## Ag$_2$CdSnTe$_4$ [#121], substitutional Se on the Te site (Se$_\text{Te}$), 1 in 16
PBEsol results
substitution energy: -0.2 eV

## Zr$_6$AuGa [#200], substitutional Zn on the Ga site (Zn$_\text{Ga}$), 1 in 4
GAM results
remark: doubtful: it includes the strain energy of another functional's geometry
substitution energy: 1.2 eV

## Zr$_2$TiNi$_4$Sb$_4$ [#121], substitutional Pb on the Sb site (Pb$_\text{Sb}$) (site 1 of 2), 1 in 12
r²SCAN results
substitution energy: 1.6 eV

## Li2MnBr4 [Cmmm], Zn substituting for Li, 1 in 8
r2SCAN+rVV10 results
substitution energy: 3.6 eV